Relaxed structures from a DFT study of these cases:
- tricarbonyl(trimethylenemethane)ruthenium adsorbed on a full inhibitor layer of (dimethylamino)trimethylsilane (bound by SiMe3(NMe2) + H* → SiC3H9* + C2H7N; 2.8 per nm²) on wurtzite CoO(0001) with 5.7 bridging OH per nm² (a model of cobalt's native oxide)
- the reaction Ru(tmm)(CO)3 → C7H5O3Ru* + H* (by C-H scission, and then H2O leaves to the gas; Ru(tmm)(CO)3 = tricarbonyl(trimethylenemethane)ruthenium) at a full inhibitor layer of (dimethylamino)trimethylsilane (bound by SiMe3(NMe2) + H* → SiC3H9* + C2H7N; 2.8 per nm²) on wurtzite CoO(0001) with 5.7 bridging OH per nm² (a model of cobalt's native oxide)
- the reaction Ru(tmm)(CO)3 → Ru(tmm)(CO)2* + CO (Ru(tmm)(CO)3 = tricarbonyl(trimethylenemethane)ruthenium) at a full inhibitor layer of (dimethylamino)trimethylsilane (bound by SiMe3(NMe2) + H* → SiC3H9* + C2H7N; 2.8 per nm²) on wurtzite CoO(0001) with 5.7 bridging OH per nm² (a model of cobalt's native oxide)
- the reaction O-H* + Ru(tmm)(CO)3 → O-Ru(CO)3(tmm·H)* (Ru(tmm)(CO)3 = tricarbonyl(trimethylenemethane)ruthenium) at a full inhibitor layer of (dimethylamino)trimethylsilane (bound by SiMe3(NMe2) + H* → SiC3H9* + C2H7N; 2.8 per nm²) on wurtzite CoO(0001) with 5.7 bridging OH per nm² (a model of cobalt's native oxide)
- tricarbonyl(trimethylenemethane)ruthenium adsorbed on a full inhibitor layer of (dimethylamino)trimethylsilane (bound by SiMe3(NMe2) + H* → SiC3H9* + C2H7N; 2.8 per nm²), less one molecule per cell, on wurtzite CoO(0001) with 5.7 bridging OH per nm² (a model of cobalt's native oxide)
- the reaction Ru(tmm)(CO)3 → C7H5O3Ru* + H* (by C-H scission, and then H2O leaves to the gas; Ru(tmm)(CO)3 = tricarbonyl(trimethylenemethane)ruthenium) at a full inhibitor layer of (dimethylamino)trimethylsilane (bound by SiMe3(NMe2) + H* → SiC3H9* + C2H7N; 2.8 per nm²), less one molecule per cell, on wurtzite CoO(0001) with 5.7 bridging OH per nm² (a model of cobalt's native oxide)
- the reaction O-H* + Ru(tmm)(CO)3 → O-Ru(CO)3(tmm·H)* (Ru(tmm)(CO)3 = tricarbonyl(trimethylenemethane)ruthenium) at a full inhibitor layer of (dimethylamino)trimethylsilane (bound by SiMe3(NMe2) + H* → SiC3H9* + C2H7N; 2.8 per nm²), less one molecule per cell, on wurtzite CoO(0001) with 5.7 bridging OH per nm² (a model of cobalt's native oxide)
- the reaction Ru(tmm)(CO)3 → Ru(tmm)(CO)2* + CO (Ru(tmm)(CO)3 = tricarbonyl(trimethylenemethane)ruthenium) at a full inhibitor layer of (dimethylamino)trimethylsilane (bound by SiMe3(NMe2) + H* → SiC3H9* + C2H7N; 2.8 per nm²), less one molecule per cell, on wurtzite CoO(0001) with 5.7 bridging OH per nm² (a model of cobalt's native oxide)

They can include metastable forms and reference structures, such as a clean host or a free molecule. Learned potentials proposed many of the starting structures, and made any amorphous part.

A slab (C16Co48H46O59RuSi3), relaxed in r2SCAN+rVV10 with the first 40 atoms held:
173
Lattice="12.7368 0 0 -6.3684 11.0304 0 0 0 27.5" pbc="T T F"
H 1.754 0.906 6
H 8.122 0.905 6.001
H 0.161 3.662 6
H 6.529 3.664 6.001
H -1.429 6.42 6.001
H 4.937 6.42 6
H -3.023 9.176 6.001
H 3.343 9.177 6.001
O 1.616 0.841 6.953
O 7.983 0.842 6.953
O 4.662 0.851 7.036
O 11.029 0.853 7.035
O 0.023 3.599 6.952
O 3.07 3.609 7.035
O 6.391 3.6 6.953
O 9.437 3.61 7.036
O -1.568 6.356 6.953
O 1.477 6.366 7.035
O 4.799 6.357 6.953
O 7.845 6.368 7.035
O -3.161 9.113 6.953
O -0.115 9.124 7.035
O 3.206 9.114 6.953
O 6.253 9.125 7.036
Co -0.131 1.685 7.573
Co 6.237 1.686 7.574
Co -1.722 4.443 7.574
Co 4.645 4.444 7.574
Co -3.314 7.199 7.574
Co 3.053 7.201 7.574
Co -4.906 9.958 7.574
Co 1.461 9.959 7.574
Co 3.227 1.888 7.74
Co 9.595 1.89 7.74
Co 1.635 4.645 7.739
Co 8.002 4.647 7.74
Co 0.044 7.403 7.741
Co 6.411 7.405 7.739
Co -1.549 10.16 7.74
Co 4.818 10.162 7.739
O -0.057 1.836 9.514
O 6.322 1.83 9.515
O -1.64 4.596 9.516
O 4.729 4.586 9.515
O -3.238 7.347 9.519
O 3.132 7.341 9.518
O -4.825 10.106 9.512
O 1.543 10.101 9.515
O 3.222 1.867 9.7
O 9.586 1.871 9.701
O 1.619 4.622 9.703
O 7.987 4.627 9.702
O 0.033 7.38 9.704
O 6.402 7.382 9.702
O -1.564 10.134 9.702
O 4.801 10.139 9.702
Co 1.563 0.931 10.098
Co 7.936 0.923 10.109
Co -0.033 3.684 10.126
Co 6.34 3.68 10.124
Co -1.624 6.447 10.121
Co 4.75 6.439 10.112
Co -3.217 9.199 10.13
Co 3.153 9.193 10.123
Co 4.791 0.939 10.409
Co 11.155 0.943 10.411
Co 3.195 3.701 10.41
Co 9.563 3.708 10.407
Co 1.602 6.454 10.415
Co 7.971 6.459 10.419
Co 0.011 9.215 10.412
Co 6.38 9.22 10.407
O 7.953 0.846 12.029
O 1.552 0.875 12.013
O -0.044 3.605 12.049
O 6.339 3.593 12.045
O -1.626 6.389 12.045
O 4.755 6.358 12.032
O -3.235 9.132 12.049
O 3.141 9.098 12.043
O 4.785 0.908 12.388
O 11.134 0.904 12.398
O 3.182 3.682 12.387
O 9.555 3.69 12.382
O 1.572 6.418 12.406
O 7.947 6.421 12.408
O 0.004 9.195 12.389
O 6.364 9.197 12.381
Co 0.051 1.822 12.744
Co 6.441 1.809 12.736
Co -1.536 4.612 12.731
Co 4.842 4.588 12.736
Co 3.24 7.316 12.742
Co -4.738 10.136 12.735
Co 1.657 10.107 12.741
Co -3.14 7.355 12.753
Co 3.058 1.775 13.018
Co 9.431 1.774 13.014
Co 1.443 4.528 13.034
Co 7.817 4.527 13.04
Co -0.133 7.293 13.036
Co 6.239 7.282 13.021
Co -1.729 10.047 13.044
Co 4.63 10.034 13.019
O 1.415 2.625 14.084
O 7.81 2.617 14.066
O 4.609 8.122 14.056
O -1.775 8.165 14.079
O -3.399 10.936 14.072
O 6.154 5.315 14.196
O -0.225 5.352 14.19
O 2.981 10.859 14.174
H 7.738 2.486 15.014
H 1.306 2.566 15.035
H 4.545 7.991 15.004
H -1.87 8.061 15.028
H -3.575 10.953 15.018
H -0.892 2.502 15.347
H 5.445 2.451 15.319
H 3.947 3.38 15.377
H 10.333 3.401 15.395
H 2.359 8.047 15.427
H 0.861 8.97 15.468
O 7.701 8.241 15.701
C 4.935 3.267 15.84
Si 5.869 4.901 15.755
Si -0.508 4.957 15.754
Si 2.802 10.484 15.757
C -1.415 3.314 15.862
C 1.85 8.875 15.928
H 5.211 9.779 16.005
H 3.837 6.298 16.1
H -2.541 6.364 16.071
H 8.252 4.245 16.192
H 1.868 4.29 16.219
O -0.988 10.477 16.2
H 7.269 0.989 16.313
H 0.888 0.81 16.544
C -4.483 8.901 16.456
C -1.601 6.219 16.611
C 4.785 6.159 16.627
C 4.483 10.35 16.587
H 11.256 0.326 16.731
C 8.266 0.793 16.709
H 2.514 1.672 16.711
H 8.844 1.723 16.706
C 7.472 4.794 16.724
C 1.1 4.89 16.714
H 5.285 7.127 16.723
H -1.089 7.182 16.711
H 1.507 5.899 16.824
C -1.964 10.272 16.76
H -1.568 3.016 16.905
H 4.783 2.962 16.881
H 7.861 5.797 16.915
H 1.703 8.598 16.977
C 1.81 0.944 17.1
H 4.541 5.82 17.638
H -1.854 5.882 17.62
H 4.39 9.883 17.572
H 7.323 4.309 17.693
H 0.952 4.483 17.719
Ru -3.6 10.043 17.718
H 8.142 0.496 17.755
H 6.404 10.472 18.414
C 1.81 0.683 18.508
H 3.823 1.448 18.767
C -2.996 8.655 18.891
C -5.396 10.634 18.928
C 3.099 0.727 19.125
O -2.657 7.855 19.633
H -5.346 10.31 19.96
H 3.191 0.429 20.162

A slab (C16Co48H46O59RuSi3), relaxed in r2SCAN+rVV10 with the first 40 atoms held:
173
Lattice="12.7368 0 0 -6.3684 11.0304 0 0 0 27.5" pbc="T T F"
H 1.754 0.906 6
H 8.122 0.905 6.001
H 0.161 3.662 6
H 6.529 3.664 6.001
H -1.429 6.42 6.001
H 4.937 6.42 6
H -3.023 9.176 6.001
H 3.343 9.177 6.001
O 1.616 0.841 6.953
O 7.983 0.842 6.953
O 4.662 0.851 7.036
O 11.029 0.853 7.035
O 0.023 3.599 6.952
O 3.07 3.609 7.035
O 6.391 3.6 6.953
O 9.437 3.61 7.036
O -1.568 6.356 6.953
O 1.477 6.366 7.035
O 4.799 6.357 6.953
O 7.845 6.368 7.035
O -3.161 9.113 6.953
O -0.115 9.124 7.035
O 3.206 9.114 6.953
O 6.253 9.125 7.036
Co -0.131 1.685 7.573
Co 6.237 1.686 7.574
Co -1.722 4.443 7.574
Co 4.645 4.444 7.574
Co -3.314 7.199 7.574
Co 3.053 7.201 7.574
Co -4.906 9.958 7.574
Co 1.461 9.959 7.574
Co 3.227 1.888 7.74
Co 9.595 1.89 7.74
Co 1.635 4.645 7.739
Co 8.002 4.647 7.74
Co 0.044 7.403 7.741
Co 6.411 7.405 7.739
Co -1.549 10.16 7.74
Co 4.818 10.162 7.739
O -0.049 1.819 9.524
O 6.285 1.811 9.529
O -1.65 4.599 9.52
O 4.743 4.601 9.507
O -3.237 7.385 9.532
O 3.125 7.354 9.517
O -4.838 10.102 9.516
O 1.566 10.127 9.499
O 3.215 1.864 9.71
O 9.594 1.867 9.703
O 1.595 4.625 9.693
O 7.987 4.601 9.698
O 0.019 7.358 9.689
O 6.403 7.359 9.682
O -1.606 10.123 9.719
O 4.795 10.146 9.692
Co 1.556 0.907 10.135
Co 7.931 0.946 10.107
Co -0.049 3.672 10.122
Co 6.336 3.67 10.13
Co -1.642 6.448 10.136
Co 4.743 6.454 10.113
Co 3.159 9.203 10.139
Co -3.266 9.212 10.222
Co 0.026 9.211 10.32
Co 4.767 0.924 10.432
Co 11.155 0.934 10.434
Co 3.194 3.727 10.354
Co 9.564 3.696 10.424
Co 7.974 6.444 10.391
Co 1.601 6.46 10.405
Co 6.36 9.197 10.381
O 7.913 0.893 12.021
O -0.038 3.585 12.048
O 6.31 3.583 12.049
O 4.753 6.404 12.028
O 1.627 0.85 12.06
O -1.63 6.4 12.063
O 3.157 9.14 12.054
O -3.34 9.242 12.183
O 3.191 3.784 12.333
O 6.311 9.123 12.318
O 0.078 9.172 12.277
O 11.146 0.898 12.418
O 9.574 3.676 12.401
O 1.598 6.436 12.387
O 7.98 6.403 12.355
O 4.716 0.868 12.489
Co 0.069 1.807 12.745
Co -1.522 4.615 12.746
Co 4.864 4.65 12.74
Co 1.669 10.156 12.722
Co 6.406 1.815 12.779
Co 3.072 1.9 12.82
Co -3.147 7.377 12.777
Co 3.251 7.362 12.755
Co -1.642 9.952 12.839
Co -4.898 10.125 12.926
Co 1.44 4.545 12.991
Co 7.823 4.521 13.026
Co -0.094 7.286 13.011
Co 9.43 1.764 13.053
Co 6.263 7.254 13.054
Co 4.659 10.022 13.091
O -1.648 8.238 14.034
O 1.524 2.552 14.075
O 7.776 2.638 14.063
O 4.605 8.154 14.084
O -0.166 5.324 14.17
O 6.183 5.384 14.171
O 2.904 10.922 14.168
H 1.067 0.651 14.746
O -5.46 10.727 14.714
H 7.704 2.549 15.017
H 1.515 2.721 15.022
H 4.546 8.066 15.039
H -1.846 8.241 14.975
H 3.857 0.778 15.127
H 3.958 3.542 15.188
O 8.366 7.252 15.173
H 2.205 8.072 15.239
H 5.422 2.572 15.322
H -0.774 2.474 15.446
H 10.458 3.395 15.401
H 0.692 8.977 15.362
H -1.543 10.311 15.585
Si 5.904 4.984 15.749
C -4.312 8.301 15.679
Si 2.61 10.512 15.736
C 4.882 3.414 15.765
Si -0.379 4.948 15.759
C 1.695 8.868 15.793
C -2.372 10.975 15.81
C -1.304 3.318 15.9
H 2.082 4.419 16.026
H 6.893 0.827 16.125
H 8.328 4.403 16.067
H 5.024 9.966 16.089
H -2.38 6.356 16.236
H 3.949 6.469 16.197
Ru -4.326 9.982 16.445
C 7.863 0.703 16.618
C 1.283 4.861 16.628
C 4.933 6.307 16.647
H -0.869 7.215 16.614
H 8.337 1.682 16.738
C 7.496 4.71 16.707
C -1.378 6.248 16.652
H 5.476 7.256 16.689
C 4.224 10.444 16.662
H 2.337 1.808 16.781
H 4.6 3.121 16.78
H 1.572 8.528 16.827
H 10.943 0.427 16.877
H -1.497 3.066 16.948
H 1.614 5.872 16.881
C 3.612 0.106 17.174
H 7.807 5.625 17.215
C 2.489 0.946 17.423
H 7.351 3.941 17.47
H 7.659 0.328 17.626
H 1.222 4.297 17.563
H 4.132 9.921 17.616
H -1.489 5.982 17.708
H 4.765 5.996 17.683
H -1.956 9.193 17.73
C 7.113 9.502 17.703
C -2.737 9.916 17.939
H 2.106 1.032 18.432
O 6.489 9.176 18.618
H -3.077 9.943 18.967
C 5.538 2.069 19.25
O 5.7 1.102 19.804

A slab (C15Co48H46O58RuSi3), relaxed in r2SCAN+rVV10 with the first 40 atoms held:
171
Lattice="12.7368 0 0 -6.3684 11.0304 0 0 0 27.5" pbc="T T F"
H 1.754 0.906 6
H 8.122 0.905 6.001
H 0.161 3.662 6
H 6.529 3.664 6.001
H -1.429 6.42 6.001
H 4.937 6.42 6
H -3.023 9.176 6.001
H 3.343 9.177 6.001
O 1.616 0.841 6.953
O 7.983 0.842 6.953
O 4.662 0.851 7.036
O 11.029 0.853 7.035
O 0.023 3.599 6.952
O 3.07 3.609 7.035
O 6.391 3.6 6.953
O 9.437 3.61 7.036
O -1.568 6.356 6.953
O 1.477 6.366 7.035
O 4.799 6.357 6.953
O 7.845 6.368 7.035
O -3.161 9.113 6.953
O -0.115 9.124 7.035
O 3.206 9.114 6.953
O 6.253 9.125 7.036
Co -0.131 1.685 7.573
Co 6.237 1.686 7.574
Co -1.722 4.443 7.574
Co 4.645 4.444 7.574
Co -3.314 7.199 7.574
Co 3.053 7.201 7.574
Co -4.906 9.958 7.574
Co 1.461 9.959 7.574
Co 3.227 1.888 7.74
Co 9.595 1.89 7.74
Co 1.635 4.645 7.739
Co 8.002 4.647 7.74
Co 0.044 7.403 7.741
Co 6.411 7.405 7.739
Co -1.549 10.16 7.74
Co 4.818 10.162 7.739
O -0.037 1.829 9.526
O 6.287 1.775 9.527
O -1.667 4.625 9.532
O 4.734 4.583 9.503
O 3.094 7.381 9.524
O -4.811 10.087 9.52
O 1.607 10.131 9.493
O -3.259 7.376 9.552
O 3.204 1.85 9.713
O 9.616 1.872 9.702
O 1.584 4.644 9.691
O 7.977 4.552 9.688
O -0.006 7.348 9.691
O 6.346 7.333 9.661
O -1.626 10.108 9.716
O 4.801 10.158 9.687
Co 1.551 0.892 10.148
Co 7.955 0.946 10.107
Co 6.32 3.635 10.116
Co -0.06 3.689 10.115
Co 4.689 6.436 10.103
Co -1.657 6.457 10.187
Co 3.183 9.215 10.199
Co 3.172 3.72 10.337
Co 7.92 6.404 10.317
Co -3.261 9.197 10.278
Co 0.04 9.222 10.267
Co 6.359 9.182 10.329
Co 4.762 0.906 10.431
Co 9.565 3.689 10.443
Co 1.581 6.473 10.425
Co 11.169 0.937 10.452
O 7.959 0.92 12.018
O 6.267 3.533 12.029
O -0.06 3.638 12.04
O 4.666 6.341 12.015
O 1.614 0.786 12.088
O 3.267 9.197 12.12
O -1.644 6.502 12.15
O 6.338 9.023 12.237
O 0.171 9.247 12.192
O 3.129 3.766 12.306
O 7.841 6.309 12.277
O -3.279 9.212 12.274
O 11.17 0.916 12.423
O 9.583 3.701 12.423
O 1.574 6.476 12.412
O 4.7 0.854 12.48
Co -3.299 7.307 12.632
Co 0.08 1.845 12.697
Co 4.809 4.588 12.719
Co 1.748 10.197 12.744
Co 6.408 1.771 12.76
Co 3.051 1.887 12.786
Co -1.525 4.672 12.768
Co 3.242 7.393 12.769
Co -1.545 9.946 12.892
Co -4.922 10.058 12.915
Co 7.774 4.461 13.013
Co 1.412 4.587 13.028
Co 6.189 7.204 12.98
Co -0.086 7.411 13.034
Co 9.471 1.767 13.082
Co 4.79 10.006 13.226
O 1.473 2.621 14.028
O 7.773 2.613 14.048
O 4.678 8.082 14.107
O -0.19 5.343 14.217
O 6.109 5.272 14.159
O 2.925 10.967 14.235
O -1.092 8.606 14.287
O 6.521 10.52 14.483
H 0.133 0.424 14.728
O -3.759 7.176 14.76
H -1.737 8.226 14.889
H 2.914 0.932 15.01
H 7.685 2.532 15.001
H 1.425 2.648 14.987
H 4.629 7.931 15.054
H 5.444 2.391 15.17
C -4.28 8.146 15.18
H 3.917 3.263 15.259
H 2.448 8.119 15.308
H -2.226 10.606 15.256
H -1.017 2.535 15.352
H 10.277 3.547 15.357
H 0.842 8.822 15.518
C 3.215 0.048 15.565
C 4.907 3.166 15.722
Si 5.752 4.844 15.707
Si -0.445 4.94 15.789
H 3.622 6.097 15.826
Si 2.566 10.578 15.795
H 6.711 0.686 15.941
C -1.496 3.383 15.856
C 1.87 8.841 15.893
Ru -4.853 9.665 16.043
H 1.95 4.146 16.161
H 8.144 4.347 16.267
H 4.926 10.166 16.375
C 4.496 5.996 16.475
H -2.359 6.413 16.46
C 7.618 0.652 16.551
H 7.964 1.674 16.736
H 4.751 2.798 16.741
C 1.17 4.681 16.709
H 4.889 6.988 16.699
H -0.791 7.225 16.663
H 1.217 1.39 16.768
C 7.306 4.854 16.752
C -1.322 6.274 16.761
C 4.108 10.728 16.83
H 10.805 0.738 16.898
H -1.708 3.086 16.888
H 7.624 5.882 16.948
H 1.856 8.49 16.93
C -3.528 10.988 16.939
H 1.59 5.657 16.966
H -2.353 9.182 17.226
C 1.583 0.516 17.298
C 6.743 8.802 17.271
H 4.143 5.584 17.425
H 7.33 0.243 17.524
C -3.255 9.703 17.527
H 0.997 4.148 17.649
H 7.136 4.376 17.721
H -1.32 6.007 17.822
H 3.959 10.352 17.845
O 6.256 8.307 18.19
H 1.21 0.387 18.307
H -3.585 9.511 18.541

A slab (C9Co48H40O56Si3), relaxed in r2SCAN+rVV10 with the first 40 atoms held:
156
Lattice="12.7368 0 0 -6.3684 11.0304 0 0 0 25" pbc="T T F"
H 1.754 0.906 6.001
H 8.122 0.905 6.001
H 0.161 3.662 6
H 6.529 3.664 6.001
H -1.429 6.42 6.001
H 4.937 6.42 6.001
H -3.023 9.176 6.001
H 3.343 9.177 6.001
O 1.616 0.841 6.953
O 7.983 0.842 6.953
O 4.662 0.851 7.036
O 11.029 0.853 7.035
O 0.023 3.599 6.952
O 3.07 3.609 7.035
O 6.391 3.6 6.953
O 9.437 3.61 7.036
O -1.568 6.356 6.953
O 1.477 6.366 7.035
O 4.799 6.357 6.953
O 7.845 6.368 7.035
O -3.161 9.113 6.953
O -0.115 9.124 7.035
O 3.206 9.114 6.953
O 6.253 9.125 7.036
Co -0.131 1.685 7.573
Co 6.237 1.686 7.574
Co -1.722 4.443 7.574
Co 4.645 4.444 7.574
Co -3.314 7.199 7.574
Co 3.053 7.201 7.574
Co -4.906 9.958 7.574
Co 1.461 9.959 7.574
Co 3.227 1.888 7.74
Co 9.595 1.89 7.74
Co 1.635 4.645 7.739
Co 8.002 4.647 7.74
Co 0.044 7.403 7.741
Co 6.411 7.405 7.739
Co -1.549 10.16 7.74
Co 4.818 10.162 7.739
O -0.053 1.826 9.518
O 6.323 1.829 9.514
O -1.637 4.591 9.516
O 4.724 4.581 9.516
O -3.239 7.342 9.52
O 3.128 7.337 9.518
O -4.824 10.104 9.512
O 1.545 10.1 9.514
O 3.217 1.864 9.701
O 9.591 1.868 9.701
O 1.618 4.619 9.704
O 7.988 4.627 9.703
O 0.033 7.374 9.703
O 6.402 7.38 9.702
O -1.564 10.131 9.7
O 4.802 10.137 9.702
Co 1.564 0.924 10.117
Co 7.938 0.923 10.105
Co -0.031 3.676 10.128
Co 6.34 3.68 10.119
Co -1.623 6.442 10.12
Co 4.748 6.436 10.102
Co -3.217 9.195 10.124
Co 3.155 9.19 10.12
Co 4.791 0.938 10.403
Co 11.156 0.939 10.417
Co 3.191 3.697 10.415
Co 9.564 3.705 10.408
Co 1.6 6.449 10.421
Co 7.97 6.457 10.423
Co 0.012 9.212 10.407
Co 6.382 9.219 10.406
O 1.565 0.847 12.035
O 7.954 0.848 12.025
O 6.336 3.592 12.039
O -1.625 6.384 12.045
O 4.755 6.357 12.023
O -3.228 9.123 12.043
O 3.147 9.097 12.04
O -0.039 3.588 12.051
O 4.785 0.904 12.381
O 11.133 0.9 12.407
O 3.176 3.674 12.394
O 9.552 3.688 12.382
O 1.575 6.41 12.413
O 7.946 6.422 12.416
O 0.011 9.187 12.381
O 6.367 9.196 12.381
Co 6.44 1.809 12.729
Co -1.533 4.604 12.722
Co 4.836 4.587 12.724
Co 3.241 7.315 12.735
Co 1.659 10.108 12.729
Co 0.059 1.806 12.75
Co -3.137 7.353 12.756
Co -4.723 10.109 12.76
Co 3.062 1.765 13.033
Co 9.425 1.772 13.016
Co 1.438 4.517 13.048
Co 7.809 4.526 13.042
Co -0.135 7.286 13.036
Co 6.229 7.288 13.006
Co -1.72 10.044 13.03
Co 4.625 10.035 13.031
O 1.415 2.608 14.094
O 7.802 2.624 14.063
O 4.61 8.129 14.057
O -1.765 8.176 14.074
O -3.361 10.911 14.1
O -0.228 5.339 14.187
O 6.136 5.32 14.184
O 2.961 10.854 14.177
H 1.319 2.507 15.045
H 7.707 2.489 15.009
H 4.518 7.992 15.003
H -1.88 8.102 15.023
H -3.466 10.862 15.053
H 5.414 2.469 15.232
H -0.94 2.488 15.331
H 3.907 3.379 15.347
H 10.288 3.399 15.315
H 2.213 8.042 15.27
H 0.74 8.99 15.482
Si -0.556 4.943 15.743
Si 5.821 4.9 15.737
Si 2.716 10.459 15.748
C -1.479 3.306 15.82
C 4.903 3.259 15.792
C 1.759 8.844 15.862
H 3.777 6.291 16.028
H -2.583 6.366 15.999
H 5.098 9.756 16.103
H 7.071 0.839 16.182
H 8.193 4.246 16.23
H 1.783 4.212 16.31
C 4.704 6.144 16.588
C -1.666 6.207 16.573
C 4.362 10.358 16.642
H 11.15 0.333 16.743
C 8.049 0.706 16.653
H 8.554 1.675 16.709
C 7.412 4.827 16.725
C 1.026 4.871 16.744
H 5.196 7.112 16.724
H -1.152 7.164 16.705
H 4.764 2.908 16.819
H 1.468 5.869 16.799
H -1.679 3.011 16.855
H 7.808 5.837 16.867
H 1.679 8.494 16.896
H 4.422 5.786 17.583
H -1.962 5.859 17.567
H 4.255 9.942 17.648
H 7.869 0.381 17.682
H 7.251 4.397 17.718
H 0.838 4.539 17.769

A slab (C16Co48H46O59RuSi3), relaxed in r2SCAN+rVV10 with the first 40 atoms held:
173
Lattice="12.7368 0 0 -6.3684 11.0304 0 0 0 27.5" pbc="T T F"
H 1.754 0.906 6
H 8.122 0.905 6.001
H 0.161 3.662 6
H 6.529 3.664 6.001
H -1.429 6.42 6.001
H 4.937 6.42 6
H -3.023 9.176 6.001
H 3.343 9.177 6.001
O 1.616 0.841 6.953
O 7.983 0.842 6.953
O 4.662 0.851 7.036
O 11.029 0.853 7.035
O 0.023 3.599 6.952
O 3.07 3.609 7.035
O 6.391 3.6 6.953
O 9.437 3.61 7.036
O -1.568 6.356 6.953
O 1.477 6.366 7.035
O 4.799 6.357 6.953
O 7.845 6.368 7.035
O -3.161 9.113 6.953
O -0.115 9.124 7.035
O 3.206 9.114 6.953
O 6.253 9.125 7.036
Co -0.131 1.685 7.573
Co 6.237 1.686 7.574
Co -1.722 4.443 7.574
Co 4.645 4.444 7.574
Co -3.314 7.199 7.574
Co 3.053 7.201 7.574
Co -4.906 9.958 7.574
Co 1.461 9.959 7.574
Co 3.227 1.888 7.74
Co 9.595 1.89 7.74
Co 1.635 4.645 7.739
Co 8.002 4.647 7.74
Co 0.044 7.403 7.741
Co 6.411 7.405 7.739
Co -1.549 10.16 7.74
Co 4.818 10.162 7.739
O -0.046 1.827 9.517
O 6.307 1.832 9.512
O -1.642 4.598 9.511
O 4.706 4.572 9.521
O -3.225 7.373 9.521
O 3.129 7.352 9.516
O -4.825 10.105 9.515
O 1.541 10.11 9.514
O 3.197 1.854 9.708
O 9.568 1.878 9.692
O 1.644 4.62 9.703
O 7.988 4.624 9.696
O 0.046 7.379 9.7
O 6.398 7.377 9.696
O -1.592 10.117 9.707
O 4.82 10.129 9.701
Co 1.557 0.912 10.123
Co 7.923 0.93 10.118
Co -0.023 3.69 10.087
Co 6.335 3.684 10.112
Co 4.741 6.431 10.093
Co -1.614 6.45 10.11
Co 3.158 9.206 10.12
Co -3.24 9.207 10.196
Co 4.782 0.929 10.403
Co 11.136 0.943 10.389
Co 9.564 3.71 10.412
Co 1.611 6.452 10.421
Co 7.98 6.462 10.394
Co 0.005 9.218 10.403
Co 6.391 9.206 10.413
Co 3.191 3.678 10.45
O 1.509 0.796 12.042
O 7.917 0.88 12.036
O -0.013 3.623 12.003
O 6.335 3.632 12.031
O -1.579 6.376 12.031
O 4.757 6.388 12.011
O 3.165 9.143 12.039
O -3.308 9.153 12.117
O 11.071 0.944 12.348
O 4.781 0.912 12.372
O 3.2 3.611 12.438
O 9.572 3.714 12.383
O 1.601 6.402 12.412
O 7.976 6.44 12.369
O 0.007 9.203 12.372
O 6.441 9.223 12.373
Co -0.004 1.849 12.69
Co 6.41 1.854 12.735
Co -1.503 4.606 12.744
Co 4.834 4.615 12.714
Co 3.248 7.349 12.724
Co -3.098 7.352 12.714
Co 1.655 10.135 12.723
Co 9.408 1.798 13.021
Co 1.468 4.489 13.04
Co 7.826 4.561 13.02
Co -0.096 7.286 13.017
Co 6.267 7.295 13.002
Co -4.748 10.214 12.971
Co 3.058 1.655 13.104
Co -1.735 10.031 13.061
Co 4.624 10.051 13.08
O 1.376 2.532 14.045
O 7.778 2.688 14.04
O 4.621 8.133 14.031
O -1.706 8.109 14.066
O -0.168 5.271 14.201
O 6.167 5.427 14.159
O -3.218 10.851 14.156
O 2.933 10.863 14.199
O 5.882 10.899 14.649
C -5.714 10.561 14.673
H 1.246 2.411 14.989
H 7.745 2.641 14.999
H -1.793 8.047 15.021
H 4.562 8.017 14.981
H 5.004 2.818 15.15
H 3.681 3.981 15.244
H 0.588 9.094 15.232
H 4.794 0.753 15.293
H 10.346 3.454 15.437
O 8.289 7.053 15.435
H 2.035 8.102 15.371
H -0.944 2.449 15.466
C -4.327 8.198 15.456
C 4.614 3.665 15.721
Si 5.854 5.06 15.729
Si -0.411 4.897 15.781
C 1.51 8.961 15.808
Si 2.624 10.48 15.763
C -1.42 3.319 15.929
Ru -4.254 10.04 15.892
H 7.343 1.283 16.147
H 8.267 4.434 16.055
H -0.673 10.56 16.216
C 5.019 0.379 16.292
H -2.346 6.397 16.271
H 4.072 6.719 16.34
H 2.746 1.784 16.406
H 1.818 3.882 16.4
H 4.789 9.352 16.423
H 1.822 5.633 16.545
H -0.79 7.181 16.649
C 8.229 0.908 16.651
H 8.971 1.71 16.702
H 4.375 3.316 16.729
C 7.388 4.544 16.694
C 1.213 4.737 16.7
C -1.35 6.241 16.684
C 5.073 6.46 16.699
H 5.693 7.359 16.713
H 5.523 1.17 16.848
H 1.236 8.691 16.834
C 4.116 10.106 16.822
C 3.785 0.026 17.043
C 2.636 0.878 16.991
H -1.618 3.076 16.978
H 4.706 11.012 16.98
H 7.233 3.598 17.22
C -5.34 9.671 17.348
H 7.641 5.296 17.445
H -1.803 9.133 17.538
H 7.945 0.654 17.676
H -1.471 5.973 17.738
H 4.958 6.146 17.741
C -2.645 9.805 17.651
H 1.031 4.65 17.776
H 3.778 9.756 17.802
H 1.999 0.974 17.864
O 6.777 9.459 18.292
H -3.291 9.604 18.495
